First-principles data

When gaseous SeOF4 (name: tetrafluorooxoselenium) is calculated with G0W0@ωB97X-D3(BJ)//ωB97X-D3(BJ) (remark: not checked against measurements), the binding energy of occupied level 9 (counted from the highest, with levels of like energy grouped) is 20.8 eV, the binding energy of occupied level 10 (counted from the highest, with levels of like energy grouped) is 25.1 eV, the binding energy of occupied level 11 (counted from the highest, with levels of like energy grouped) is 32.9 eV, the binding energy of occupied level 12 (counted from the highest, with levels of like energy grouped) is 38.3 eV and the binding energy of occupied level 13 (counted from the highest, with levels of like energy grouped) is 39.5 eV.

We ran r2SCAN meta-GGA on C on a lattice site neighboring N on a lattice site in diamond-cubic Ge (space group Fd-3m, no. 227) (μ_tot(q = 0) = 1 μB, μ_tot(q = -1) = 0 μB) (remark: such energies were too low in their lab check) and found that its vertical emission energy if radiative (electron capture at charge 0) is 0.17 eV, its vertical photoionization energy (electron release from charge -1) is 0.34 eV, its vertical emission energy if radiative (hole capture at charge -1) is 0.11 eV and its vertical photoionization energy (hole release from charge 0) is 0.28 eV.

We ran HISS on a near-interface Ge DB (three Ge back bonds) with extra H in GeO2/Ge(110) (0.9 Å from interface 1 on the Ge side) (remark: one site in one model; shallow levels aren't counted; a lower structure may be missing) and found that its stable charge across the gap of Ge is 0.00 e.

We ran RPBE//r2SCAN+rVV10 on the etch step (*N)SiF3 + HF(g) + H2O(g) → *NH + H2O(g) + SiF4(g) (HF breaking the last Si-N back bond, with H2O as the proton's relay; once the site has reacted with 2 HF) on NH2/NH-terminated a-Si3N4 (4.3 NH2 nm⁻², 4.3 NH nm⁻²) (Si center with bond distances of 1.57, 1.58 and 1.59 Å to F and 1.68 Å to N before reaction, 1.68 Å bond cleaved, 1.16 nm² simulation cell) (remark: not checked against measurements; its edge-sharing tetrahedra may be unusually reactive; one patch of a glass that a learned potential made; one site of one small amorphous model; the reference surface relaxed to a lower form; the surface is metastable, as it has a lower form) and found that its reaction energy (from the separated reactants to the separated products) is -1.40 eV.

When a Zn atom (bonded to 4 O; 2.98 Å from the defect) at an O vacancy with two H 4.3 Å away (charge 0; as two H on metals; the missing O was bonded to 4 In; the metals nearest to the vacant site are In at 2.2 Å, In at 2.7 Å, In at 2.7 Å, In at 2.9 Å and Zn at 3.0 Å) in amorphous indium-zinc oxide (1:2 In:Zn) is calculated with r2SCAN meta-GGA (remark: such values missed their lab check; a learned potential made the glass; includes a lasting rearrangement of the glass), the quadrupole coupling C_Q of ⁶⁷Zn is 18.5 MHz and the field-gradient asymmetry η is 0.19.

We ran DFT (PBEsol) on a single O adatom on Zr(0001) (remark: the same calculation in r2SCAN+rVV10 missed its lab check on barriers) and found that its hopping diffusion barrier in the easiest direction is 0.830 eV.

When a substitutional La impurity at the Zr site neighboring a missing O atom in ordered Hf0.5Zr0.5O2 (space group Pc, no. 7) (1Hf+2Zr-coordinated O site (mean 2.11 Å), net spin polarization 0 μB in the -1 charge state and 1 μB in the -2 charge state) is calculated with HSE06 hybrid DFT (remark: one charge is never the lowest (negative U); the host also self-traps holes; such values missed their lab check), the emission width at 0 K (hole capture at charge -2) is 0.49 eV.

We ran r2SCAN+rVV10 on the reaction Te-O + HF → Te-F + H-O of one molecule with one Te-O bond in TeO2 in the amorphous state (at one 1.84 Å bond picked for a low transition state and for a low product, with the attacked Te bonded to 3 O, and the leaving O to 1 Te) (remark: a learned potential made the glass; the molecule splits at another bond first; the attacked bond doesn't fully break) and found that its zero-point correction to the reaction energy (from the free gas and the empty glass) is 0.09 eV.

We ran r2SCAN meta-GGA on an O atom (bonded to 4 Ga; 3.53 Å from the defect) at an O vacancy with one H 2.9 Å away (charge -1; as H on metal; the missing O was bonded to 3 Ga; the metals nearest to the vacant site are Ga at 1.3 Å, Ga at 1.6 Å, Ga at 2.6 Å, Ga at 3.5 Å and Ga at 3.5 Å) in Ga2O3 in the amorphous state (remark: not checked against measurements; a learned potential made the glass; metals trap two of the electrons; without the cell's charged background, about 0.2 eV higher per unit of positive charge; with the core hole its sign may differ) and found that its initial-state O 1s binding-energy shift (relative to its element's mean in the defect-free film) is 0.58 eV and its initial-state O 1s binding-energy shift (relative to the same atom without the defect) is -0.02 eV.

We ran binary-encounter-Bethe (BEB) theory on G0W0 levels//ωB97X-D3(BJ) on gaseous GeOI (name: iodooxogermanium) (remark: not checked against measurements) and found that its total electron-impact ionization cross section at 70 eV is 10.1 Å², its total electron-impact ionization cross section at 100 eV is 9.54 Å², its total electron-impact ionization cross section at 200 eV is 7.26 Å², its total electron-impact ionization cross section at 500 eV is 4.13 Å² and its total electron-impact ionization cross section at 1000 eV is 2.47 Å².

We ran PBEsol on r2SCAN geometries on the recoil ejection of ZrCl from the surface of (-111) facet of monoclinic ZrO2, bare before replacement of O by 2 Cl at 3.0 nm⁻² (collective outward-normal kick to ZrCl including bridging ligands, 4 Zr-O, 1 Zr-Cl and 1 Cl-Zr surface bonds, Zr 2.35 Å below the highest atom, 1.33 nm² cell, 0 K) (remark: not checked against measurements) and found that its frozen-atom removal energy (to take neutral ZrCl far away with every atom frozen) is 19.08 eV.

When an In atom (neighbours O at 2.00, 2.05, 2.07 and 2.08 Å; nearest metal Ga at 3.17 Å; 2.9 Å from the defect) at an O vacancy holding one H (charge 0; as H on metal; the missing O was bonded to 2 In and 1 Zn; nearest metals Zn at 1.9 Å, In at 1.9 Å, In at 2.9 Å, In at 2.9 Å and Ga at 3.2 Å) in amorphous In-Ga-Zn oxide (In:Ga:Zn = 4:2:3) is calculated with HSE06 on r2SCAN geometries (remark: a learned potential made the glass; this form is never the stable one in HSE06), the net s spin on the atom (in its PAW sphere) is -0.001 electrons, the net p spin on the atom (in its PAW sphere) is -0.001 electrons and the net d spin on the atom (in its PAW sphere) is 0.000 electrons.

When the reaction RuCl4* + Si* → RuCl3* + SiCl* on Ru/Si-terminated CsCl-type RuSi(110) precovered with 14.4 Si per nm² (in-plane cell area 0.97 nm²) is calculated with r2SCAN+rVV10//rev-vdW-DF2 (remark: this method puts whole depositions too far uphill; the surface itself rearranges; an adsorbed state may be short-lived; the layer rearranges into a higher form than its reference, and a lower one may exist), the reaction energy (each species adsorbed separately) is -1.92 eV.

We ran DFT (PBEsol) on Ag diffusion along the coincidence interface of Cu(111) with Al-terminated α-Al2O3(0001) (13:4 supercell match, relative rotation 13.9°, with the strain (-4.2% and -4.2%) applied to Al2O3) (remark: the same calculation in r2SCAN missed its lab check; an idealized interface; metastable, as the host can rebuild around the defect; the cell's two interfaces act on each other across the thin layer) and found that its segregation energy from its most stable site in bulk Cu (negative if bound) is -0.62 eV.

When the Zn-O bond-breaking step in the etching of In, Ga, Zn or Sn oxide (e.g. IGZO or ITO, modeled by the Zn(OH)(H2O)2-OZn(OH)(H2O)2 cluster) by aqueous H2PO4⁻ (with 3 extra explicit water molecules and 1 M etchant, route where the new group first attaches to the metal) is calculated with ωB97M-V/SMD//B3LYP-D4 (remark: this method missed its lab check; in ωB97M-V/SMD it lies below a neighboring minimum, so is no barrier from that side; includes the metal's uptake of water; the metal may hold too few waters; forms with a further bridge, which can be much lower, were left out), the Gibbs energy of the second transition state relative to the separated reactants (H transfer, 25 °C) is -35.1 kJ/mol.

When Ga in place of one Si atom in the top plane of the Mo/Si-terminated tetragonal MoSi2(110) surface is calculated with RPBE on rescaled rev-vdW-DF2 geometries (remark: the same calculation in rev-vdW-DF2 missed its lab check on pure metals), the substitution energy (Ga taken from gaseous GaH3 minus 3/2 H2, Si returned to solid Si) is -1.08 eV and the segregation energy (from the like site 4.5 Å deep, negative if this site is favored) is -0.60 eV.